Computed values

A Cl atom (in Cl3Sn; bonded to Sn; one of 3 alike) of reacted SnCl4 (split into Cl3Sn (on Si) and Cl (on Si)) on hydrogen-passivated Si(100)-2×1 surface with a single H on every dimer atom (coverage 0.85 per nm²) was studied in r2SCAN+rVV10 (remark: other products may be lower), where its bond length Cl-Sn equals 2.34 Å and its height above the adsorbate-free surface's top heavy atom equals 3.1 Å.
Within r2SCAN+rVV10, a Cl atom (in Cl3Sn; bonded to Sn, and to Al of the surface; one of 3 alike) of reacted SnCl4 (split into Cl3Sn (on Al and O) and Cl (on Al)) on bare α-Al2O3 (0001) substrate (coverage 0.73 per nm²) (remark: other products may be lower) is found to have a bond length Cl-Sn of 2.45 Å, a bond length Cl-Al (to the surface) of 2.37 Å and a height above the adsorbate-free surface's top heavy atom of 2.6 Å.